cubic SiC (carborundum) (space group F-43m), Si-site Nb at the 30° C-core Shockley partial, Burgers vector 1/6⟨112⟩, line along ⟨110⟩, glide plane (111), core structure: glide set, with its core atoms paired along the line, one defect per 12.3 Å of line by r²SCAN (remark: this method missed its lab check in Si) → binding energy to the dislocation in charge state +1 (positive = attractive) 0.94 eV
cubic GaAs (gallium monoarsenide) (space group F-43m), Cu interstitial at the As core of the perfect 60° dislocation, Burgers vector 1/2⟨110⟩, line along ⟨110⟩, glide plane (111), core structure: glide set, with a 5/7 ring and a single period, one defect per 16.0 Å of line by HSE06 on r2SCAN geometries (remark: the same calculation in r2SCAN missed its lab check in Si; includes the potential of a charged line, which depends on the cell) → binding energy to the dislocation in charge state +1 (positive = attractive) 1.20 eV
cubic Si (elemental silicon) (space group Fd-3m), Ge on an interstitial site at the 90° Lomer dislocation, Burgers vector 1/2⟨110⟩, line along ⟨110⟩, glide plane (001), core structure: 5/7 ring, one defect per 15.4 Å of line by dielectric-dependent r2SCAN hybrid on r2SCAN geometries (remark: the same calculation in r2SCAN missed its lab check; the crystal between the cell's cores is strongly sheared) → dislocation binding energy with the Fermi level at the middle of the band gap, positive if attractive, defect charge +2 in the bulk and 0 at the dislocation core 2.50 eV
cubic W (wolfram) (space group Im-3m), interstitial carbon atom at the 71° 1/2⟨111⟩ dislocation (mixed character), Burgers vector b = 1/2⟨111⟩, ξ = ⟨111⟩, glide on (110), linear defect density of 1 per 8.2 Å by r2SCAN on PBEsol geometries (remark: this method missed its lab check) → segregation energy to the dislocation, sign chosen so that positive means attraction 1.90 eV
cubic InP (indium monophosphide) (space group F-43m), As_In substitutional defect at a 90° Shockley partial with In core, Burgers vector 1/6⟨112⟩, line along ⟨110⟩, glide plane (111), core structure: glide set, with the double-period reconstruction, one defect per 16.7 Å of line by HSE06 on r2SCAN geometries (remark: the same calculation in r2SCAN missed its lab check in Si; includes the potential of a charged line, which depends on the cell) → binding energy of the defect to the dislocation, positive for attraction, Fermi level 64% of the way from VBM to CBM, charge state +2 at the core vs +1 in the bulk 1.95 eV, binding energy to the dislocation in charge state +2 (positive = attractive) 2.19 eV, binding energy to the dislocation in charge state +1 (positive = attractive) 1.63 eV
hexagonal GaN (gallium mononitride) (space group P63mc), Sc_Ga at an (a+c)-type threading mixed dislocation, slip vector 1/3⟨11-23⟩, slip plane (1-100), line sense [0001], minimum-energy core found, single defect in a cell 10.4 Å long along the line by HSE06 on r2SCAN geometries (remark: the same calculation in r2SCAN missed its lab check in Si; may not be converged with the cell's size) → binding energy to the dislocation in charge state 0 (positive = attractive) 1.30 eV
cubic GaP (gallium monophosphide) (space group F-43m), Si substituting for P at the Ga core of the Lomer edge dislocation, Burgers vector 1/2⟨110⟩, line along ⟨110⟩, glide plane (001), core structure: 5/7 ring, one defect per 15.4 Å of line by r²SCAN (remark: this method missed its lab check in Si; the crystal between the cell's cores is strongly sheared) → binding energy to the dislocation in charge state 0 (positive = attractive) 0.85 eV